DFT results

We ran HSE06+SOC on AlAs0.0625Sb0.9375/InAs on GaSb(110) and found that its electron barrier from the first layer into the second is -1.412 eV, its hole barrier from the first layer into the second is 0.184 eV, its computed first layer's gap is 1.481 eV and its computed second layer's gap is 0.253 eV.
We ran r²SCAN+rVV10 with HSE06 band edges on tetragonal CuGaSe$_{2}$(110) with a cubic AlP(110) overlayer and found that its valence offset (film less substrate) is -0.74 eV.